First-principles data

Formula	Functional	Remark	log10 k_uni (s⁻¹) in the high-pressure limit at 200 °C	log10 k_uni (s⁻¹) in the high-pressure limit at 300 °C	log10 k_uni (s⁻¹) in the high-pressure limit at 400 °C
gas-phase reaction P(NHMe)3 → PH(NHMe)2 + HN=CH2	transition-state theory on ωB97M(2)//PBE0-D3(BJ)	not checked against measurements	-18.3	-12.8	-8.9